{"formula": "monoclinic zirconia", "sg": "P2_1/c", "case": "point defect Cd(Zr), charge -1, spin 1/2, about C1 symmetry, nucleus: Zr with 7 O at 1.99 to 2.32 Å, 4.71 Å from the atom with the most spin", "xc": "DD-PBE0 on HSE06 geometries", "remark": "this charge is never the stable one; the isotropic part lacks core polarization", "axial ⁹¹Zr hyperfine coupling b (A∥ = a + 2b) [MHz]": -1.15}